FePTa (Pnma, no. 62) / DFT-r2SCAN / magnetic moment: 0.0 μB/atom
K3Mn2O8 (R-3m, no. 166) / DFT-r2SCAN / formation energy: -1.7 eV/atom
CsNa4AuSn4 (I-4) / DFT-r2SCAN / magnetic moment: 0.0 μB/atom
O6TeW (R-3, no. 148) / DFT-r2SCAN / formation energy: -1.6 eV/atom
ClH3LiP (Pc, no. 7) / r2SCAN+rVV10 / density: 1.39 g/cm³ / energy above competing phases: 31 meV/atom / cohesive energy: 2.94 eV/atom
Al2B2Li (R-3m, no. 166) / DFT-r2SCAN / volume: 12 Å³/atom
Ca2ClF6Fe (P4/mmm, no. 123) / r2SCAN with spin-orbit coupling in second variation / orbital moment of the most magnetic atom in r2SCAN: 0.018 μB
Ni8O9 (P-1, no. 2) / r2SCAN+U / formation energy: -1.1 eV/atom
Ga2Ru3W (P-3m1, no. 164) / DFT-r2SCAN / magnetic moment: 0.0 μB/atom
Ca2Zn2SnN4 (R-3m) / DFT-HSE06 / calculated least direct gap: 1.98 eV
Ag2Br6Pd (P-31m, no. 162) / DFT-HSE06 / calculated least direct gap: 0.95 eV
FeBeB (P4/nmm) / DFT-r2SCAN / volume: 8 Å³/atom
Ti2RuOs (Fm-3m) / DFT-r2SCAN / volume: 15 Å³/atom
PtSSe (P3m1, no. 156) / r2SCAN+rVV10 / formation energy: -0.4 eV/atom
F12LuMnNaSc2 (P1, no. 1) / DFT-r2SCAN / calculated least direct gap: 4.46 eV
Hf2O6Sn (Pbcn, no. 60) / an optimally tuned hybrid (PBE-based) / tuned share of exact exchange at short range: 27.3 % / spread of the Wannier function that it's tuned on: 1.01 Å²